First-principles data

Compound, System, Theory, Remark, ⁶⁷Zn quadrupolar coupling constant C_Q [MHz], Asymmetry parameter of the nuclear quadrupole interaction
amorphous InGaZnO4 quenched at 3 K/ps, "Zn atom (bonded to 4 O; 3.23 Å from the defect) at an O vacancy holding one H (charge -1; as H on metal; the missing O was bonded to 3 In; nearest metals In at 1.6 Å, In at 2.1 Å, In at 2.2 Å, Ga at 2.9 Å and Ga at 3.5 Å)", DFT-r2SCAN, "such values missed their lab check; a learned potential made the glass; metals trap two of the electrons, and in HSE06 such forms are almost never as stable as charge +1", -26.8, 0.51